Compound	Symmetry	Case	Functional	Calculated band gap Eg [eV]
Ag2GeSSe2	Cmc2_1, no. 36	under biaxial strain of +2.4% in the (001) plane, other dimensions fixed	HSE06	1.17
CH4N2Te	P2_12_12, no. 18	external pressure of 0.5 GPa	LDA	1.77
ordered Ba0.5SrCa0.5SnTiO6	R3m, no. 160	-	HSE06	4.12
S7SnZn6	R3m, no. 160	-	PBEsol	0.24